Calculated properties

Crystal & Space group & Method & Energy of mixing from SnSi3O8 and GeSi3O8 in the C2/m structure [meV/atom] \\
\hline
SnGeSi$_6$O$_{16}$ & No. 12 & rev-vdW-DF2 & 10.30 \\